{"compound": "Cl_O substitution in the TiN(001)/amorphous Ta2O5/TiN(001) sandwich containing 5.2 extra O per nm²", "system": "2.2 Å from the outermost electrode layer at interface 1, site with 1 Ta + 1 Ti nearest neighbours, areal density 8.6×10¹³ cm⁻²", "method": "r2SCAN", "remark": "one site in one model; not checked against measurements", "defect formation energy for electrons exchanged with the electrode Fermi level, with respect to Cl2 and O2 molecules [eV]": 2.87}
{"compound": "Al on Hf's site in a stack of amorphous HfO2 between TiN(001) electrodes", "system": "interface 1, a-HfO2 side, 5.2 Å from the electrode's surface plane, site bonded to 6 O, 8.6×10¹³ /cm²", "method": "r2SCAN", "remark": "one site in one model; not checked against measurements", "formation energy with EF pinned to the electrode's Fermi level, against fcc Al and hcp Hf [eV]": 0.45}
{"compound": "substitutional Sc at the Al site in an amorphous Al2O3 stack between Mo(110) electrodes with 6.2 extra O/nm²", "system": "2.4 Å from the outer electrode plane, interface 1, nearest neighbours 5 O, 8.9×10¹³ per cm²", "method": "r2SCAN", "remark": "one site in one model; not checked against measurements", "formation energy at the electrode's Fermi level (against hcp Sc and fcc Al) [eV]": -1.32}